1. Ba6RhO2 (C2/m, no. 12): r2SCAN+rVV10 Drude plasma energy ħΩ_p 1.18 eV, square root of the mean-square Fermi velocity 2.24 ×10⁵ m/s, interconnect figure of merit ρλ 94.0 ×10⁻¹⁶ Ω m², ωp,min 0.34 eV, highest plasma frequency ωp in any direction 1.71 eV, ρ0λ along the best axis 52.0 ×10⁻¹⁶ Ω m²
2. Zr5B6 (Cmmm, no. 65): r2SCAN Drude plasma energy ħΩ_p 3.63 eV, square root of the mean-square Fermi velocity 3.94 ×10⁵ m/s, interconnect figure of merit ρλ 16.8 ×10⁻¹⁶ Ω m², ωp,min 1.68 eV, highest plasma frequency ωp in any direction 5.40 eV, ρ0λ along the best axis 8.12 ×10⁻¹⁶ Ω m²
3. SrY2Ru (P4/mmm, no. 123): r2SCAN Drude plasma energy ħΩ_p 0.62 eV, square root of the mean-square Fermi velocity 1.89 ×10⁵ m/s, interconnect figure of merit ρλ 272 ×10⁻¹⁶ Ω m², ωp,min 0.51 eV, highest plasma frequency ωp in any direction 0.79 eV, ρ0λ along the best axis 164 ×10⁻¹⁶ Ω m²
4. SrLa2Pt (R3m, no. 160): r2SCAN Drude plasma energy ħΩ_p 1.92 eV, transport spin polarization 3 %
5. Sr2Ni2Ge (R-3m, no. 166): r2SCAN+rVV10 Drude plasma energy ħΩ_p 4.05 eV, square root of the mean-square Fermi velocity 5.27 ×10⁵ m/s, interconnect figure of merit ρλ 17.0 ×10⁻¹⁶ Ω m², ωp,min 2.03 eV, highest plasma frequency ωp in any direction 4.75 eV, ρ0λ along the best axis 12.8 ×10⁻¹⁶ Ω m²
6. BaSrMgPd (R3m): r2SCAN+rVV10 Drude plasma energy ħΩ_p 2.41 eV, square root of the mean-square Fermi velocity 4.37 ×10⁵ m/s, interconnect figure of merit ρλ 41.2 ×10⁻¹⁶ Ω m², ωp,min 1.24 eV, highest plasma frequency ωp in any direction 2.82 eV, ρ0λ along the best axis 31.9 ×10⁻¹⁶ Ω m²
7. La4Mg3Fe (P4/mmm, no. 123): r2SCAN Drude plasma energy ħΩ_p 2.52 eV, square root of the mean-square Fermi velocity 3.00 ×10⁵ m/s, interconnect figure of merit ρλ 26.0 ×10⁻¹⁶ Ω m², ωp,min 1.96 eV, highest plasma frequency ωp in any direction 2.76 eV, ρ0λ along the best axis 20.9 ×10⁻¹⁶ Ω m²
8. Ba8PtS3I4 (R-3m, no. 166): r2SCAN+rVV10 Drude plasma energy ħΩ_p 1.26 eV, square root of the mean-square Fermi velocity 2.26 ×10⁵ m/s, interconnect figure of merit ρλ 77.7 ×10⁻¹⁶ Ω m², ωp,min 0.78 eV, highest plasma frequency ωp in any direction 1.44 eV, ρ0λ along the best axis 60.1 ×10⁻¹⁶ Ω m²
9. Ba4PdP (P2/m, no. 10): r2SCAN+rVV10 Drude plasma energy ħΩ_p 1.04 eV, square root of the mean-square Fermi velocity 2.03 ×10⁵ m/s, interconnect figure of merit ρλ 101 ×10⁻¹⁶ Ω m², ωp,min 0.70 eV, highest plasma frequency ωp in any direction 1.34 eV, ρ0λ along the best axis 64.4 ×10⁻¹⁶ Ω m²
10. Ca4C3S (P-1, no. 2): r2SCAN Drude plasma energy ħΩ_p 0.31 eV, square root of the mean-square Fermi velocity 2.22 ×10⁵ m/s, ωp,min 0.11 eV, highest plasma frequency ωp in any direction 0.48 eV, ρ0λ along the best axis 615 ×10⁻¹⁶ Ω m²
11. Ba2Ni2In (C2/m, no. 12): r2SCAN+rVV10 Drude plasma energy ħΩ_p 2.73 eV, square root of the mean-square Fermi velocity 3.56 ×10⁵ m/s, interconnect figure of merit ρλ 25.8 ×10⁻¹⁶ Ω m², ωp,min 1.49 eV, highest plasma frequency ωp in any direction 3.35 eV, ρ0λ along the best axis 18.9 ×10⁻¹⁶ Ω m²
12. Y8PtAu2 (C2/m, no. 12): r2SCAN Drude plasma energy ħΩ_p 1.55 eV, square root of the mean-square Fermi velocity 2.01 ×10⁵ m/s, interconnect figure of merit ρλ 43.4 ×10⁻¹⁶ Ω m², ωp,min 1.38 eV, highest plasma frequency ωp in any direction 1.65 eV, ρ0λ along the best axis 37.5 ×10⁻¹⁶ Ω m²
13. BaCa2LaNi (P4/mmm, no. 123): r2SCAN Drude plasma energy ħΩ_p 1.97 eV, square root of the mean-square Fermi velocity 2.92 ×10⁵ m/s, interconnect figure of merit ρλ 39.9 ×10⁻¹⁶ Ω m², ωp,min 1.94 eV, highest plasma frequency ωp in any direction 2.04 eV, ρ0λ along the best axis 35.5 ×10⁻¹⁶ Ω m²
14. Sr2Ca (Cm, no. 8): r2SCAN Drude plasma energy ħΩ_p 0.93 eV, square root of the mean-square Fermi velocity 2.36 ×10⁵ m/s, interconnect figure of merit ρλ 155 ×10⁻¹⁶ Ω m², ωp,min 0.92 eV, highest plasma frequency ωp in any direction 0.95 eV, ρ0λ along the best axis 147 ×10⁻¹⁶ Ω m²
15. ZrTi2Cu (Immm, no. 71): r2SCAN Drude plasma energy ħΩ_p 3.45 eV, square root of the mean-square Fermi velocity 2.94 ×10⁵ m/s, interconnect figure of merit ρλ 12.9 ×10⁻¹⁶ Ω m², ωp,min 3.04 eV, highest plasma frequency ωp in any direction 3.95 eV, ρ0λ along the best axis 10.2 ×10⁻¹⁶ Ω m²
16. Cr2FeNi (Cmm2, no. 35): r2SCAN Drude plasma energy ħΩ_p 2.96 eV, square root of the mean-square Fermi velocity 2.21 ×10⁵ m/s, interconnect figure of merit ρλ 15.0 ×10⁻¹⁶ Ω m², ωp,min 2.38 eV, highest plasma frequency ωp in any direction 3.56 eV, ρ0λ along the best axis 10.6 ×10⁻¹⁶ Ω m²
17. Fe5Al4Si (P4/mmm, no. 123): r2SCAN Drude plasma energy ħΩ_p 2.94 eV, square root of the mean-square Fermi velocity 3.25 ×10⁵ m/s, interconnect figure of merit ρλ 19.8 ×10⁻¹⁶ Ω m², ωp,min 2.34 eV, highest plasma frequency ωp in any direction 3.20 eV, ρ0λ along the best axis 15.9 ×10⁻¹⁶ Ω m²
18. SrLaAl (Cmcm, no. 63): r2SCAN Drude plasma energy ħΩ_p 1.47 eV, square root of the mean-square Fermi velocity 2.05 ×10⁵ m/s, interconnect figure of merit ρλ 52.6 ×10⁻¹⁶ Ω m², ωp,min 1.35 eV, highest plasma frequency ωp in any direction 1.66 eV, ρ0λ along the best axis 41.5 ×10⁻¹⁶ Ω m²
19. BaLa2Ir (R3m, no. 160): r2SCAN Drude plasma energy ħΩ_p 1.78 eV, square root of the mean-square Fermi velocity 2.78 ×10⁵ m/s, interconnect figure of merit ρλ 46.5 ×10⁻¹⁶ Ω m², ωp,min 1.16 eV, highest plasma frequency ωp in any direction 2.02 eV, ρ0λ along the best axis 37.2 ×10⁻¹⁶ Ω m²
20. BaLa2 (I4/mmm, no. 139): r2SCAN Drude plasma energy ħΩ_p 1.93 eV, square root of the mean-square Fermi velocity 2.42 ×10⁵ m/s, interconnect figure of merit ρλ 34.5 ×10⁻¹⁶ Ω m², ωp,min 1.60 eV, highest plasma frequency ωp in any direction 2.08 eV, ρ0λ along the best axis 30.3 ×10⁻¹⁶ Ω m²
21. Ba6AgN3 (P-1, no. 2): r2SCAN+rVV10 Drude plasma energy ħΩ_p 0.79 eV, square root of the mean-square Fermi velocity 1.74 ×10⁵ m/s, interconnect figure of merit ρλ 149 ×10⁻¹⁶ Ω m², ωp,min 0.44 eV, highest plasma frequency ωp in any direction 1.07 eV, ρ0λ along the best axis 82.6 ×10⁻¹⁶ Ω m²
22. Sm7Rh3 (P63mc, no. 186): r2SCAN Drude plasma energy ħΩ_p 1.20 eV, square root of the mean-square Fermi velocity 1.35 ×10⁵ m/s
23. La3Ge2 (P4/mbm, no. 127): r2SCAN Drude plasma energy ħΩ_p 1.54 eV, square root of the mean-square Fermi velocity 2.30 ×10⁵ m/s, interconnect figure of merit ρλ 52.6 ×10⁻¹⁶ Ω m², ωp,min 1.53 eV, highest plasma frequency ωp in any direction 1.56 eV, ρ0λ along the best axis 49.2 ×10⁻¹⁶ Ω m²
24. Cs3AuCl (P21/m): r2SCAN+rVV10 Drude plasma energy ħΩ_p 0.20 eV, square root of the mean-square Fermi velocity 1.33 ×10⁵ m/s, ωp,min 0.17 eV, highest plasma frequency ωp in any direction 0.25 eV